r2SCAN+rVV10 predicts that the Sc$_{2}$RuCu(102) surface (space group P4/mmm) has a surface energy per unit area of 1.87 J m-2. r2SCAN+rVV10 predicts that the (001) surface of KCuHfS3 (space group Cmcm) has a surface energy per unit area of 0.70 J m-2. r2SCAN gives the Y$_{2}$InN(0001) surface (space group P6$_{3}$/mmc) a surface energy per unit area of 1.41 J m-2. r2SCAN gives the HgPb$_{26}$(211) surface (space group Fm-3m) a surface energy per unit area of 0.32 J m-2. r2SCAN predicts that the (130) surface of Ba2MgAsP (space group Cmc21) has a surface energy per unit area of 0.59 J m-2. r2SCAN+rVV10 gives the (110) surface of Ag2BeGeSe4 (space group I-42m) (remark: may be polar) a surface energy per unit area of 0.48 J m-2. r2SCAN predicts that the Ca$_{2}$LaSnN(001) surface (space group P4/mmm) has a surface energy per unit area of 0.95 J m-2. r2SCAN predicts that the Zr$_{27}$AsTe$_{26}$(11-21) surface (space group P-6m2) has a surface energy per unit area of 1.24 J m-2.